Simulation summary

Calculations on the (110) surface of monoclinic La3GaO (C2/m) (12.4 Å thick layer) with MACE-MPA-0 (machine-learned potential) yield a surface energy γ of 0.7 J/m².
With DFT-PBEsol, we obtain for the (110) surface of Li2PtAl (F-43m) (10.6 Å film) a surface energy γ of 1.2 J/m².
Calculations on the (11-20) surface of hexagonal Hf4InGaN2 (P-6m2) (8.0 Å thick layer) with DFT-PBEsol yield a surface energy γ of 2.1 J/m².
Calculations on the (001) surface of monoclinic Rb2TcBr2I4 (C2/m) (12.6 Å thick layer) with HISS (remark: doubtful: it includes the strain energy of another functional's geometry) yield a surface energy γ of 0.1 J/m².
Calculations on the (010) surface of monoclinic Y6CSe3S2 (C2/m) (17.4 Å thick layer) with DFT (LDA) (remark: doubtful: it includes the strain energy of another functional's geometry) yield a surface energy γ of 1.2 J/m².
With DFT-r2SCAN, we obtain for the (11-20) surface of rhombohedral MgHg3ZnTe5 (R3m) (4.5 Å thick layer) a surface energy γ of 0.2 J/m².
With PET-OMat-S (machine-learned potential), we obtain for the (11-20) surface of Cr2AlC (R3m) (5.6 Å film) a surface energy γ of 2.6 J/m².
With PET-MAD-S 1.6 (machine-learned potential), we obtain for the (100) surface of monoclinic Pd5Ag2 (C2/c) (12.3 Å thick layer) a surface energy γ of 1.8 J/m².
With DFT-r2SCAN, we obtain for the (110) surface of tetragonal ordered Hg0.5Zn0.5Se (I-42d) (8.3 Å thick layer) a surface energy γ of 0.3 J/m².
Calculations on the (100) surface of monoclinic Nb5V (C2/m) (19.4 Å thick layer) with r2SCAN+SOC (remark: doubtful: it includes the strain energy of another functional's geometry) yield a surface energy γ of 2.3 J/m².
Calculations on the (110) surface of tetragonal ordered AlP0.5As0.5 (I-42d) (9.8 Å thick layer) with DFT-PBEsol yield a surface energy γ of 0.9 J/m².
Calculations on the (101) surface of tetragonal Ba3Ca4 (I4/mmm) (9.2 Å thick layer) with DFT-r2SCAN yield a surface energy γ of 0.4 J/m².
Calculations on the (11-20) surface of hexagonal Ti4NiGaN2 (P-6m2) (4.4 Å thick layer) with DFT-r2SCAN yield a surface energy γ of 2.2 J/m².
Calculations on the (100) surface of tetragonal YMnSiN (P4/nmm) (3.6 Å thick layer) with vdW-DF2 (remark: doubtful: it includes the strain energy of another functional's geometry) yield a surface energy γ of 1.4 J/m².
With DFT-PBEsol, we obtain for the (001) surface of tetragonal MnFe4 (I4/mmm) (7.0 Å thick layer) a surface energy γ of 3.0 J/m².
With DFT (LDA), we obtain for the (0001) surface of rhombohedral InAu3Sn3 (R-3) (11.9 Å thick layer) (remark: doubtful: it includes the strain energy of another functional's geometry) a surface energy γ of 0.5 J/m².
Calculations on the (100) surface of tetragonal LaGaAl3 (I4mm) (6.4 Å thick layer) with DFT-r2SCAN yield a surface energy γ of 1.0 J/m².
Calculations on the (010) surface of monoclinic Ca2AgGaN (P2_1/m) (5.4 Å thick layer) with BEEF-vdW (remark: doubtful: it includes the strain energy of another functional's geometry) yield a surface energy γ of 0.9 J/m².
Calculations on the (001) surface of orthorhombic LaPtAl (Pnma) (15.6 Å thick layer) with MS-PBEl (remark: doubtful: it includes the strain energy of another functional's geometry) yield a surface energy γ of 1.3 J/m².
Calculations on the (110) surface of HfZrTi2N4 (P4mm) (6.6 Å film) with r2SCAN+rVV10 yield a surface energy γ of 1.7 J/m².
With DFT-r2SCAN, we obtain for the (001) surface of SrMg2Ag (Cmcm) (4.2 Å film) a surface energy γ of 0.8 J/m².
With r2SCAN+rVV10, we obtain for the (110) surface of NaCl-type lithium iodide (10.5 Å thick layer) a surface energy γ of 0.3 J/m².
With WC, we obtain for the (101) surface of tetragonal Ga2Sn2Bi (I4/mmm) (11.2 Å thick layer) (remark: doubtful: it includes the strain energy of another functional's geometry) a surface energy γ of 0.5 J/m².
Calculations on the (001) surface of BaAsF (Cmcm) (10.7 Å film) with DFT-PBEsol yield a surface energy γ of 0.5 J/m².